Simulation summary

| crystal | case | functional | result |
|---|---|---|---|
| [Hf(C$_{2}$H$_{3}$O$_{2}$)(OH)$_{2}$(H$_{2}$O)$_{4}$]+ in aqueous media | distorted dodecahedral, singlet, ligand bound by 2 carboxyl O; ligand, in any protonation state: acetate | ωB97M-V/SMD//B3LYP-D4 with no outer waters | IAO charge on Hf 1.73 e; intrinsic atomic orbital charge on the acetate ligand -0.55 e; average IAO charge per hydroxide ligand -0.48 e; IAO group charge averaged over the water ligands 0.19 e; IAO charge on the most positive H 0.440 e |
| [Hf(C$_{9}$H$_{6}$NO)(OH)$_{3}$(H$_{2}$O)] species in an aqueous medium | distorted octahedral, singlet, ligand bound by 1 phenolic O and 1 ring N; ligand, in any protonation state: 8-hydroxyquinolinate | ωB97M-V/SMD//B3LYP-D4 with no outer waters | IAO charge on Hf 1.69 e; intrinsic atomic orbital charge on the 8-hydroxyquinolinate ligand -0.42 e; average IAO charge per hydroxide ligand -0.48 e; net charge of the inner-sphere water molecule in the intrinsic atomic orbital basis 0.17 e; IAO charge on the most positive H 0.438 e |